Calculated properties

mBEEF gives InCaGe in C2/m, monoclinic (remark: doubtful: it includes the strain energy of another functional's geometry) an energy of formation of -0.46 eV/atom.
LAK predicts that MgIr3V2 in P4/mmm, tetragonal has an energy of formation of -0.60 eV/atom.
In the lab, MgAs4 (P41212) shows a formation enthalpy of -126 kJ/mol (298 K). PBEsol+D3 gives MgAs4 in P21/c, monoclinic an energy of formation of -0.19 eV/atom.
MACE-MPA-0 (machine-learned potential) gives PbHg2ZnTe4 in Pmm2 an energy of formation of -0.25 eV/atom.
DFT-PBEsol gives CaPtSi in P4/nmm an energy of formation of -0.82 eV/atom.
DFT-PBEsol predicts that NbNaO2 in P63/mmc, hexagonal has an energy of formation of -2.36 eV/atom.
DFT (r2SCAN) predicts that AlGaCdSSe3 in P1, triclinic has an energy of formation of -0.90 eV/atom.
RPA@r2SCAN predicts that YSi2TaO8 in I-4m2 has an energy of formation of -3.22 eV/atom.
PET-OMAD-S (machine-learned potential) gives Au3Na2KC6 in C2/m, monoclinic an energy of formation of 0.32 eV/atom.
OFR2 gives Mg5ZnTe2SSe3 in P1 an energy of formation of -1.11 eV/atom.
DFT-PBEsol gives TiNbTaN3 in Amm2, orthorhombic an energy of formation of -1.40 eV/atom.
DFT-PBEsol gives Zr4AlAsN2 in P-6m2 an energy of formation of -1.34 eV/atom.
optB88-vdW gives TiCdAg2S2Te2 in Fmm2, orthorhombic (remark: doubtful: it includes the strain energy of another functional's geometry) an energy of formation of -0.51 eV/atom.
BLYP predicts that VAuO3 in R-3, rhombohedral has an energy of formation of -1.59 eV/atom.
r2SCAN+rVV10 predicts that PdCo4Mn in P2/m, monoclinic has an energy of formation of -0.03 eV/atom.
DFT-PBEsol predicts that Cd2HgS2Se in Imm2, orthorhombic has an energy of formation of -0.46 eV/atom.
DFT (r2SCAN) gives Pb3HgSTe3 in R3m an energy of formation of -0.40 eV/atom.
PET-OMAD-S (machine-learned potential) predicts that AlGa3Sb3As in Cm, monoclinic has an energy of formation of -0.15 eV/atom.
r2SCAN+rVV10 gives Cr2MgO5 in Cmcm, orthorhombic (remark: doubtful: it includes the strain energy of another functional's geometry) an energy of formation of -2.24 eV/atom.
MACE-MPA-0 (machine-learned potential) gives Cd3ZnSe4 in R3m an energy of formation of -0.64 eV/atom.
MACE-MPA-0 (machine-learned potential) gives ZrHfCa2P4 in P2/m, monoclinic an energy of formation of -1.27 eV/atom.
hybrid DFT (HSE06) predicts that Ti3Ru4Pt in Pmmm (remark: doubtful: it includes the strain energy of another functional's geometry) has an energy of formation of -0.68 eV/atom.
hybrid DFT (HSE06) gives Mo2VTiO6 in R3, rhombohedral (remark: doubtful: it includes the strain energy of another functional's geometry) an energy of formation of -2.31 eV/atom.
PBEsol+D3(BJ) predicts that Au2RbCs3As2 in Pm, monoclinic has an energy of formation of -0.52 eV/atom.